First-principles data

formula & space group & system & method & remark & ionization energy [eV] \\
\hline
GaTeBr(010) surface & #58 & - & r2SCAN+rVV10 & - & 6.60 \\
calcium monouranate(01-12) surface & #166 & - & r2SCAN & - & 6.80 \\
CsCu2VSe4 & Ama2 & (010) surface & r2SCAN & - & 3.97 \\
ZrCoBi(110) surface & #216 & spin polarization neglected & r2SCAN & - & 4.06 \\
Ruddlesden-Popper Sr3Fe2O6(001) surface & - & - & r2SCAN+U & - & 4.22 \\
Ca3AlAs3(100) surface & #62 & - & r2SCAN & - & 3.53 \\
WB6O12(02-21) surface & #148 & - & r2SCAN & - & 8.09 \\
BiOsSe(010) surface & #14 & - & r2SCAN & - & 4.64 \\
Al5P3Te3(10-10) surface & #173 & - & r2SCAN & - & 5.61 \\
BaMnO2 & P3121 & (01-12) surface & r2SCAN+U & - & 3.51 \\
LiHF2 & R-3m & (01-12) surface & r2SCAN & - & 9.23 \\
NH4Mo3S6·NH3 & P-1 & (001) surface & r2SCAN+rVV10 & - & 2.70 \\
Cd6GeTe8(110) surface & #216 & - & r2SCAN+rVV10 & - & 5.18 \\
Zn4Po3Se & I-42m & (102) surface & r2SCAN & - & 5.09 \\
Nb6I13F(010) surface & #41 & - & r2SCAN+rVV10 & - & 5.28 \\
tungstic oxide(001) surface & #14 & - & r2SCAN & - & 8.12 \\
chalcopyrite CuBSe2(110) surface & - & - & r2SCAN & - & 5.28 \\
MgThO3(100) surface & #62 & - & r2SCAN & - & 5.73 \\
SmAlO3 & R-3c & (10-14) surface & r2SCAN & 4f levels left out & 6.70 \\
BaHfN2(001) surface & #129 & - & r2SCAN+rVV10 & - & 2.16 \\
La4Be2Al2O11(20-1) surface & #5 & - & r2SCAN & - & 4.79 \\
MgSn3O7(011) surface & #2 & - & r2SCAN & - & 7.19 \\
BaCa2H5F(10-10) surface & #189 & - & r2SCAN & - & 5.13 \\
hafnium germanate(100) surface & #141 & - & r2SCAN & - & 7.55 \\